Computed values

compound  space group  theory  phonon free energy at 50 K [meV atom⁻¹]  phonon free energy at 100 K [meV atom⁻¹]  phonon free energy at 200 K [meV atom⁻¹]  phonon free energy at 298 K [meV atom⁻¹]  phonon free energy at 600 K [meV atom⁻¹]  phonon free energy at 1000 K [meV atom⁻¹]
dissakisite CaLaMgAl2Si3O13H  -  DFT-r2SCAN  98  97  91  80  14  -125
1:2 ordered perovskite Ta2ZnBa3O9  -  DFT-r2SCAN  55  52  40  19  -84  -277
CdI2-type VI2  P-3m1  r²SCAN+U+rVV10  21  15  -12  -50  -211  -485
SnCdSbAs  I2_12_12_1  r²SCAN+rVV10  22  15  -12  -51  -213  -488
Li2PtO6H6  P-3  r²SCAN+rVV10  170  170  164  154  97  -24
Ca2MnZrO6  P21/c  r²SCAN+U  65  64  57  41  -42  -207
SbO2F  Cc  DFT-r2SCAN  69  67  59  43  -42  -210
In2BaP2  P6_3/mmc  r²SCAN+rVV10  29  25  3  -29  -171  -419
Sn6TiF16  C2/c  r²SCAN+rVV10  40  36  17  -12  -140  -367
HfO2  Pca2_1  DFT-r2SCAN  68  67  58  42  -41  -208
IrScSrO6  P312  DFT-r2SCAN  63  60  50  31  -63  -242
VAgO3  P2_1/m  DFT-r2SCAN  63  60  46  24  -80  -272
FeNaGe2O6 pyroxene  -  r²SCAN+U  71  70  61  45  -40  -207
Ag2K2GeS4  Fddd  DFT-r2SCAN  29  23  -1  -36  -186  -443
C6H4CdN4S2  P21/m  r²SCAN+rVV10  160  158  148  133  62  -74
hexagonal Ga2S3  P6_1  DFT-r2SCAN  42  39  24  -1  -118  -331